Simulation summary

| formula | system | method | remark | result |
|---|---|---|---|---|
| MoO₂Cl₂(a) + Si(CH₃)₃(a) → MoO₂Cl(a) + SiCl(CH₃)₃(a) on a Mo(110) surface | - | optB88-vdW//rev-vdW-DF2 | this method puts whole depositions too far uphill | reaction energy with each species adsorbed separately 1.05 eV |
| bare Ru(0001) | reaction FC6H4NH2 → C6H5FN* + H* (by N-H scission), 1.01 nm² cell | rev-vdW-DF2//r2SCAN+rVV10 | not checked against measurements | reaction energy before product desorption, relative to the separated reactants, with the surface annealed -2.83 eV |